{"formula": "rhombohedral Cd1 Hf1 S3", "sg": "R-3, no. 148", "xc": "HSE", "calculated least direct gap [eV]": 2.78}
{"formula": "hexagonal ordered W₀.₅Mo₀.₅Se₂", "sg": "P-6m2, no. 187", "xc": "rev-vdW-DF2", "formation energy [eV/atom]": -0.6}
{"formula": "PbPdO2", "sg": "Imma", "xc": "r²SCAN+rVV10", "energy above competing phases [meV/atom]": -21, "states at Fermi level [per eV per atom]": 0.02}
{"formula": "CaPb2TeO6", "sg": "P-3", "xc": "r²SCAN", "bulk modulus [GPa]": 23}
{"formula": "tetragonal Ag4 As1 I1 Se4", "sg": "I-4, no. 82", "xc": "r²SCAN", "net magnetic moment [μB/atom]": 0.0}
{"formula": "Pt3Te2", "sg": "R-3m", "xc": "r²SCAN+D4", "net magnetic moment [μB/atom]": 0.0}
{"formula": "Zn4SiO6", "sg": "P3", "xc": "HSE", "volume [Å³/atom]": 13}
{"formula": "hexagonal N1 V3", "sg": "P6₃22, no. 182", "xc": "r²SCAN", "formation energy [eV/atom]": -0.8}
{"formula": "triclinic C2 F14 Fe2 O5 Sb2", "sg": "P1, no. 1", "case": "element: O", "xc": "r²SCAN+U, with a core hole and no reference", "mean O 1s binding energy with a core hole in r2SCAN+U [eV]": 530.18}
{"formula": "chalcopyrite CuBTe₂", "case": "carriers: holes", "xc": "PBEsol, with HSE06's band energies", "acoustic phonons' share of the holes' resistance, to the nearest 5% [%]": 25, "holes' density-of-states mass on HSE06's bands [mₑ]": 0.38}
{"formula": "tetragonal TlInSe2", "sg": "I4/mcm", "case": "temperature: 300", "xc": "r²SCAN+rVV10", "lattice thermal conductivity in its best direction at 300 K by the Boltzmann equation in r2SCAN [W/(m K)]": 1.49, "mean lattice thermal conductivity with one isotope of each element at 300 K by the Boltzmann equation in r2SCAN [W/(m K)]": 0.76, "share of the heat-carrying phonons' scattering that is by four-phonon collisions at 300 K by the Boltzmann equation in r2SCAN [%]": 32.0, "free path beyond which half of the heat is carried at 300 K by the Boltzmann equation in r2SCAN [nm]": 4.0, "lattice thermal conductivity along a at 300 K by the Boltzmann equation in r2SCAN [W/(m K)]": 0.39, "lattice thermal conductivity along b at 300 K by the Boltzmann equation in r2SCAN [W/(m K)]": 0.39}
{"formula": "orthorhombic Cu3 S2 Se2 Ta1", "sg": "Cmm2, no. 35", "case": "temperature: 600, bands: hse06, carriers: holes, doping: 19", "xc": "r²SCAN's bands fitted to HSE06's (with spin-orbit coupling)", "band gap of the bands used, in HSE06 with spin-orbit coupling [eV]": 2.57}